Calculated properties

When an N DB with three Ga back bonds near the SiO2/GaN interfaces on the polar faces (0.9 Å into the GaN from interface 2, the N face, (000-1), of GaN against SiO2, total charge 0, reaction: N-H + H′2 → N-H′ + HH′) is calculated with r2SCAN+rVV10 + transition-state theory with a kT/h prefactor (remark: one path at one site in one model; not checked against measurements), the base-10 logarithm of the zero-point-corrected forward rate in s⁻¹ at 125 °C is -18.1, the base-10 logarithm of the zero-point-corrected forward rate in s⁻¹ at 400 °C is -5.2, the log10 of the backward rate constant in s⁻¹, including ZPE correction, at 125 °C is -18.1 and the log10 of the backward rate constant in s⁻¹, including ZPE correction, at 400 °C is -5.2. We ran HSE06 + transition-state theory with a kT/h prefactor on an N vacancy near the interface of pseudomorphic Al0.25Ga0.75N on GaN(0001) (1.6 Å into the GaN from interface 1, the Ga face, (0001), of GaN against Al0.25Ga0.75N, total charge +2, reaction: H in the N vacancy → the vacancy + H on a nearby anion) (remark: one path at one site in one model; an end point may not be fully relaxed; not checked against measurements) and found that its base-10 logarithm of the zero-point-corrected forward rate in s⁻¹ at 125 °C is -16.9, its base-10 logarithm of the zero-point-corrected forward rate in s⁻¹ at 400 °C is -4.5, its log10 of the backward rate constant in s⁻¹, including ZPE correction, at 125 °C is 2.4 and its log10 of the backward rate constant in s⁻¹, including ZPE correction, at 400 °C is 6.9. We ran r2SCAN + transition-state theory with a kT/h prefactor on a regular O atom near the interface of HfO2 on Si(001) (0.0 Å into the Si from interface 1, the upper (001) face of Si against HfO2, total charge +1, reaction: H in a bond of the channel → H on the interface's O) (remark: one path at one site in one model; an end point may not be fully relaxed; not checked against measurements) and found that its base-10 logarithm of the zero-point-corrected forward rate in s⁻¹ at 125 °C is -7.7 and its base-10 logarithm of the zero-point-corrected forward rate in s⁻¹ at 400 °C is 1.0. We ran r2SCAN + transition-state theory with a kT/h prefactor on a near-interface Ge dangling bond with two O and one Ge back-bonds at GeO2 on Ge(001) (model 2) (1.1 Å into the amorphous GeO2 from interface 1, total charge 0, reaction: Ge-H → bare Ge + H on a nearby anion) (remark: one path at one site in one model; not checked against measurements) and found that its base-10 logarithm of the zero-point-corrected forward rate in s⁻¹ at 125 °C is 0.6 and its base-10 logarithm of the zero-point-corrected forward rate in s⁻¹ at 400 °C is 5.9. When an O vacancy near the interface of amorphous Al2O3 on single-layer WSe2 (3.2 Å into the amorphous Al2O3 from interface 1, total charge +1, reaction: H in the O vacancy → the vacancy + H on a nearby anion) is calculated with r2SCAN+rVV10 + transition-state theory with a kT/h prefactor (remark: one path at one site in one model; an end point may not be fully relaxed; may include a change elsewhere in the stack; a higher saddle may be missing; not checked against measurements), the base-10 logarithm of the zero-point-corrected forward rate in s⁻¹ at 125 °C is -25.3, the base-10 logarithm of the zero-point-corrected forward rate in s⁻¹ at 400 °C is -9.5, the log10 of the backward rate constant in s⁻¹, including ZPE correction, at 125 °C is 5.9 and the log10 of the backward rate constant in s⁻¹, including ZPE correction, at 400 °C is 9.0. We ran LC-ωPBE + transition-state theory with a kT/h prefactor on a Ga dangling bond with two As and one O back-bond near the Al2O3/cation-terminated In0.5Ga0.5As(001) interface (0.5 Å into the In0.5Ga0.5As from interface 2, the lower cation-terminated (001) face of In0.5Ga0.5As against Al2O3, total charge 0, reaction: Ga• + H2S → Ga-SH + H) (remark: one path at one site in one model; the dangling bond's spin starts on another atom; the released atom ends up bonded, not free; not checked against measurements) and found that its base-10 logarithm of the zero-point-corrected forward rate in s⁻¹ at 125 °C is 2.6 and its base-10 logarithm of the zero-point-corrected forward rate in s⁻¹ at 400 °C is 7.0. When a regular Si–O bond near the SiO2/Si0.5Ge0.5(001) interface, with the Si0.5Ge0.5 strained to Si (0.6 Å into the Si0.5Ge0.5 from interface 1, total charge 0, reaction: Si-O + H2O → Si-OH + H-O) is calculated with RPBE + transition-state theory with a kT/h prefactor (remark: one path at one site in one model; not checked against measurements), the base-10 logarithm of the zero-point-corrected forward rate in s⁻¹ at 125 °C is -4.2, the base-10 logarithm of the zero-point-corrected forward rate in s⁻¹ at 400 °C is 3.0, the log10 of the backward rate constant in s⁻¹, including ZPE correction, at 125 °C is 8.3 and the log10 of the backward rate constant in s⁻¹, including ZPE correction, at 400 °C is 10.4. We ran r2SCAN + transition-state theory with a kT/h prefactor on O vacancy close to the GaN(0001)/Al2SiO5 interface (1.1 Å into the amorphous Al2SiO5 from interface 2, the N face, (000-1), of GaN against Al2SiO5, total charge +1, reaction: H in the O vacancy → the vacancy + H on a nearby anion) (remark: one path at one site in one model; may include a change elsewhere in the stack; not checked against measurements) and found that its base-10 logarithm of the zero-point-corrected forward rate in s⁻¹ at 125 °C is -16.2, its base-10 logarithm of the zero-point-corrected forward rate in s⁻¹ at 400 °C is -4.1, its log10 of the backward rate constant in s⁻¹, including ZPE correction, at 125 °C is -7.0 and its log10 of the backward rate constant in s⁻¹, including ZPE correction, at 400 °C is 1.4.